With harmonic transition-state theory on r2SCAN+rVV10//rev-vdW-DF2, we obtain for the reaction CCHC(C)CHCHCC* → CCHCHC(C)CHC* + C* on Ru(0001) (remark: the same calculation in rev-vdW-DF2 missed its lab check on barriers) a log10 of the forward rate constant in s⁻¹ (200 °C) of 2.1, a log10 of the forward rate constant in s⁻¹ (300 °C) of 4.1, a log10 of the forward rate constant in s⁻¹ (400 °C) of 5.5 and a log10 of the backward rate constant in s⁻¹ (300 °C, per site at unit coverages) of -1.9.
Calculations on NH* + * → H* + N* on Rh(111), with * a surface site with harmonic transition-state theory on rev-vdW-DF2 (remark: this method missed its lab check on barriers) yield a log10 of the forward rate constant in s⁻¹ (200 °C) of 2.4, a log10 of the forward rate constant in s⁻¹ (300 °C) of 4.3, a log10 of the forward rate constant in s⁻¹ (400 °C) of 5.7 and a log10 of the backward rate constant in s⁻¹ (300 °C, per site at unit coverages) of 3.9.
With harmonic transition-state theory on r2SCAN+rVV10//rev-vdW-DF2, we obtain for the reaction of adsorbed cyclo[C(CHCH)CHCHCHCH] with adsorbed O to adsorbed cyclo[C(CCH)CHCHCHCH] and OH on Mo(110) (remark: the same calculation in rev-vdW-DF2 missed its lab check on barriers) a log10 of the forward rate constant in s⁻¹ (200 °C, per site at unit coverages) of -4.6, a log10 of the forward rate constant in s⁻¹ (300 °C, per site at unit coverages) of -1.5, a log10 of the forward rate constant in s⁻¹ (400 °C, per site at unit coverages) of 0.7 and a log10 of the backward rate constant in s⁻¹ (300 °C, per site at unit coverages) of 4.6.
With harmonic transition-state theory on RPBE//rev-vdW-DF2, we obtain for the reaction CH3C(C)OH* → CH2C(C)OH* + H* on Ir(211) a log10 of the forward rate constant in s⁻¹ (200 °C) of 3.3, a log10 of the forward rate constant in s⁻¹ (300 °C) of 4.9, a log10 of the forward rate constant in s⁻¹ (400 °C) of 5.9 and a log10 of the backward rate constant in s⁻¹ (300 °C, per site at unit coverages) of 4.2.
With harmonic transition-state theory on rev-vdW-DF2, we obtain for MoO2I(a) → MoOI(a) + O(a) on the Si-terminated (112) face of the tetragonal polymorph of MoSi2 (remark: this method missed its lab check on barriers; the surface itself rearranges; only an estimate, as no saddle converged) a log10 of the forward rate constant in s⁻¹ (200 °C) of 6.3, a log10 of the forward rate constant in s⁻¹ (300 °C) of 7.4 and a log10 of the forward rate constant in s⁻¹ (400 °C) of 8.2.